Computed values

Li2Mo2N3S (P3m1)
functional: r2SCAN+rVV10
magnetic moment: 0.00 μB per atom

Mn$_5$O$_4$(OH)$_4$Br$_2$ (Cm)
functional: PBE
volume: 14.5 Å³ per atom

Cs$_2$CaPt$_2$ (Ibam)
functional: PBE
magnetic moment: 0.00 μB per atom

Al$_2$TiVO$_6$ (R$\bar{3}$)
functional: r²SCAN
density: 4.39 g/cm³
energy above competing phases: 49 meV/atom
cohesive energy: 6.46 eV/atom